Simulation summary

We ran r2SCAN+rVV10 on a slab model of the antipolar orthorhombic Pbca Hf0.5Zr0.5O2 (010) surface (free-standing, 6 cation layers) (orientation given for a 10.0 Å × 5.2 Å × 5.1 Å cell, alternating hafnium and zirconium planes, biaxial strain ε = +1.5%, bare surfaces) (remark: not checked against measurements) and found that its cation interlayer distance d_1,2, counted from the higher-vacuum-level face is 2.494 angstrom, its cation interlayer distance d_2,3, counted from the higher-vacuum-level face is 2.605 angstrom, its cation interlayer distance d_3,4, counted from the higher-vacuum-level face is 2.601 angstrom, its cation interlayer distance d_4,5, counted from the higher-vacuum-level face is 2.606 angstrom and its cation interlayer distance d_5,6, counted from the higher-vacuum-level face is 2.480 angstrom. We ran r2SCAN+rVV10 on a free-standing (100) film of 8 cation layers cut from tetragonal (P42/nmc) ZrO2 (indexed on a 3.6 × 3.6 × 5.2 Å cell, with 4 H2O taken up on each face per 37 Å² cell) (remark: not checked against measurements) and found that its distance between cation planes 1 and 2, counting inward from the surface (average of top and bottom faces) is 1.619 angstrom, its distance between cation planes 2 and 3, counting inward from the surface (average of top and bottom faces) is 1.916 angstrom, its distance between cation planes 3 and 4, counting inward from the surface (average of top and bottom faces) is 1.716 angstrom and its distance between cation planes 4 and 5, counting inward from the surface (average of top and bottom faces) is 1.876 angstrom.